Task: estimate the r2SCAN+rVV10//rev-vdW-DF2 result for CH₂NH adsorbed on CsCl-type RuSi(110) with Ru/Si termination (remark: the same calculation in rev-vdW-DF2 missed its lab check).
Answer: adsorption energy (negative if bound) -1.39 eV and formation energy (against CH4(g), NH3(g) and H2(g)) 1.29 eV

Task: estimate the PBEsol Born charges result for the cell's unreacted N-H bonds (5, held in place) around the step N-H* + MoO2Cl2 → N-MoO2Cl* + HCl on AlN(101̄0) surface with each top-layer Al capped by one NH₂ and each top-layer N by one H (0.9 nm² surface cell) (remark: not checked against measurements; rough, from few k-points).
Answer: summed infrared intensity of their stretches (before the step, field normal to the surface) 114 km/mol

Task: estimate the PBE0-D3(BJ) result for the gas-phase reaction Si(OMe)3(O2CH) → SiH(OMe)3 + CO2 (remark: not checked against measurements).
Answer: activation enthalpy at 298 K (one step) 215.2 kJ/mol and activation entropy at 298 K and 1 bar (one step) -17 J/(mol K)

Task: estimate the rev-vdW-DF2 result for CO adsorbed on bare CoSi2(111), ending in a Si-Co-Si trilayer (coverage 0.91 per nm², intact).
Answer: shortest bond from adsorbate C to surface Co 1.75 Å

Task: estimate the DFT-r2SCAN result for an O atom (bonded to 1 In, 1 Ga and 1 Zn; 3.91 Å from the defect) at an O vacancy (charge 0; the missing O was bonded to 1 In, 1 Ga and 1 Zn; nearest metals Ga at 1.4 Å, In at 1.8 Å, Zn at 2.4 Å, Zn at 3.2 Å and Zn at 3.3 Å) in amorphous In-Ga-Zn oxide (In:Ga:Zn = 1:1:2) (remark: such values missed their lab check; a learned potential made the glass).
Answer: quadrupole coupling C_Q of ¹⁷O 5.38 MHz and field-gradient asymmetry η 0.61

Q: What does r2SCAN-D4//ωB97X-D3(BJ) give for the gas-phase dissociative ionization e⁻ + Rh(acac)(cod) → Rh(acac)⁺ + cod + 2 e⁻ (acac: acetylacetonato, cod: 1,5-cyclooctadiene) (remark: not checked against measurements)?
A: The thermochemical threshold energy at 0 K is 10.88 eV.

Task: estimate the rev-vdW-DF2 result for a (1 0 2)-oriented Rh₂Si surface (Pnma) (outer planes as cut: Si/Rh/Rh/Rh at depths of 0.0/0.2/0.7/1.1 Å, axes: 5.5 × 3.9 × 7.4 Å) (remark: not checked against measurements).
Answer: surface energy (at mid-range chemical potentials) 2.77 J/m2, surface energy (Si-poor limit) 2.62 J/m2 and surface energy (Si-rich limit) 2.91 J/m2

Q: What does ωB97M-V/SMD//B3LYP-D4 with no outer waters give for the aqueous species PtCl₂(OH)(H₂O)⁻ (square-planar geometry, singlet state)?
A: The HOMO energy is -8.578 eV, the LUMO energy (may be a diffuse state) is 0.767 eV, the continuum solvation energy is -276.6 kJ/mol and the dipole moment (about the center of mass) is 8.56 D.